Simulation summary

When rhombohedral NaNbO3 (space group R3c, no. 161) is calculated with r²SCAN (remark: signs depend on the cell's orientation), the electronic contribution to the electro-optic coefficient r33 is 3.85 pm/V, the electronic contribution to the electro-optic coefficient r51 is 1.82 pm/V, the electronic contribution to the electro-optic coefficient r13 is 1.69 pm/V and the electronic contribution to the electro-optic coefficient r22 is 0.60 pm/V. When BaCaZnP2 (space group Cmc21, no. 36) is calculated with r2SCAN+rVV10 and r2SCAN, the largest longitudinal piezoelectric stress constant is 1.12 C m⁻², the highest longitudinal piezoelectric charge constant d is 24.0 pC/N, the maximum shear piezoelectric coefficient d is 32.1 pC/N, the magnitude of the hydrostatic piezoelectric coefficient dh is 7.5 pC/N, the largest longitudinal piezoelectric voltage constant is 126 mV m/N and the (k_t²)_max is 10.4 %.